Simulation summary

According to PBEsol on rescaled r2SCAN geometries, an isolated [2-1-10] wire in vacuum, 0.58 nm in diameter, of Ta2N (tantalum heminitride) (P-3m1, #164) (6-atom Ta4N2 repeat unit) (remark: this method missed its lab check on elements' work functions) has a work function of 3.76 eV.
At the DD-PBE0 on HSE06 geometries level, the silicon-vacancy pair (SiLa–VO) in hexagonal lanthanum(III) oxide (P-3m1, #164) (charge 0, spin 1/2, on the O site with 4 La at a mean 2.39 Å, about Cs symmetry, nucleus: La with 6 O at 2.33 to 2.83 Å, 3.87 Å from the atom with the most spin) (remark: hardly checked against measurements for such a metal; this charge is never the stable one; the orbital term is left out, and may be large; the isotropic part lacks core polarization) shows an isotropic ¹³⁹La hyperfine coupling a of 196 MHz and an axial ¹³⁹La hyperfine coupling b (A∥ = a + 2b) of 6.79 MHz.
At the binary-encounter-Bethe (BEB) theory on G0W0 levels//ωB97X-D3(BJ) level, gaseous SnOBr (name: bromooxotin) (remark: this method missed its lab check) shows a peak total electron-impact ionization cross section of 9.83 Å².
At the LDA on r2SCAN+rVV10 geometries level, a free-standing (-111) film of 6 cation layers cut from monoclinic (P21/c) ZrO2 (bare, doped with 2 Dy for Zr and 1 O vacancy per 44 Å² cell, dopants in the second cation layer) (remark: not checked against measurements; includes a move of the O vacancy to the surface) shows a solution energy (taking up bixbyite Dy2O3 and giving off monoclinic ZrO2) of -0.007 eV per Dy and a change on doping in the vacuum-level step (face near the dopants minus far face) of -0.38 eV.
At the TASK on r2SCAN geometries level, GaAlAs2 (P-4m2) with Si on 12.5% of the Al sites (1.4×10²¹ cm⁻³) (ordered alloy, periodic array of neutral dopants, at the undoped r2SCAN lattice, no spin-orbit coupling) (remark: the same calculation in HSE06 missed its lab check; the sampled k-points may miss some valleys) shows an optical effective mass (undoped host with as many electrons in jellium) of 0.377 m_e and a unscreened plasma energy (undoped host with as many electrons in jellium) of 2.24 eV.
At the optB88-vdW//rev-vdW-DF2 level, the reaction NiCp2* → Ni(Cp)* + (Cp)* on Ni(111) (remark: the same calculation in rev-vdW-DF2 missed its lab check; the path may rise further; only an estimate, as no saddle converged) shows an activation barrier from the adsorbed reactant of 0.55 eV and an energy of the transition state relative to the gas-phase reactant of -1.09 eV.
According to DFT-HSE06, Lu on Hf's site next to W on Hf's site in monoclinic HfO2 (P21/c) (in its lowest form at each charge) (remark: the supercell may bias an open shell's anisotropy; not checked against measurements) has a transition level above the valence band top at a hydrostatic volume change of -1.5% (+1/0) of 3.072 eV, a transition level above the valence band top at a hydrostatic volume change of +1.5% (+1/0) of 3.043 eV, a transition level above the valence band top at -2% biaxial strain in the (001) plane (+1/0) of 3.166 eV, a transition level above the valence band top at +2% biaxial strain in the (001) plane (+1/0) of 3.027 eV, a transition level above the valence band top at -1% strain under uniaxial stress along [100] (+1/0) of 3.080 eV and a transition level above the valence band top at +1% strain under uniaxial stress along [100] (+1/0) of 3.010 eV.
At the r2SCAN + harmonic transition-state theory level, migration of the helium interstitial in Pd (palladium) (Fm-3m, #225) (at 1 bar He, assuming a dilute solution and no compound formation) (remark: not checked against measurements; run without spin, though r2SCAN would give the crystal moments; rough, as the barrier is comparable to kT) shows a log10 of the permeability in atoms/(m s) (100 °C) of -35.1, a log10 of the permeability in atoms/(m s) (400 °C) of -12.2 and a log10 of the permeability in atoms/(m s) (800 °C) of -1.6.
According to HSE06 on r2SCAN geometries, an O atom (bonded to 1 Ga and 3 Zn at 1.85 to 2.14 Å) in a-GaZnO (Ga:Zn = 1:5) (quenched sample no. 6, free of defects) (remark: such values missed their lab check; a learned potential made the glass) has a quadrupole coupling C_Q of ¹⁷O of -3.54 MHz.
According to r2SCAN+rVV10//rev-vdW-DF2, Pt(CH3)2(CO)2 adsorbed on Si-terminated PtSi(011) (axes b < a < c) precovered with 3.8 CH3 per nm² (supercell area of 1.58 nm²) (remark: the same calculation in rev-vdW-DF2 missed its lab check on clean surfaces; it may split as it lands) has a change in adsorption energy from the clean surface (positive if weaker) of 0.10 eV.
According to optB88-vdW//rev-vdW-DF2, the conversion of adsorbed Ru(acac)2(CO)2 into adsorbed Ru(acac)2(CO) plus adsorbed CO on Ru(10-15) covered beforehand with 5.9 Al per nm² (1.69 nm² cell, acac: acetylacetonate) (remark: the same calculation in rev-vdW-DF2 missed its lab check on clean surfaces' barriers) has an activation barrier from the adsorbed reactant of 1.02 eV and an energy of the transition state relative to the gas-phase reactant of -3.57 eV.
According to DFT-r2SCAN, an O atom (bonded to 1 Ga and 2 Zn; 3.24 Å from the defect) at interstitial H (charge -1; as a hydroxyl; nearest metals Ga at 2.3 Å, Ga at 2.4 Å, Ga at 2.4 Å, Zn at 2.7 Å and Ga at 3.1 Å) in a-GaZnO (Ga:Zn = 5:1) (remark: not checked against measurements; a learned potential made the glass; metals trap two of the electrons; includes a lasting rearrangement of the glass; without the cell's charged background, about 0.2 eV higher per unit of positive charge; with the core hole its sign may differ) has an initial-state O 1s binding-energy shift (relative to its element's mean in the defect-free film) of -0.10 eV and an initial-state O 1s binding-energy shift (relative to the same atom without the defect) of 0.13 eV.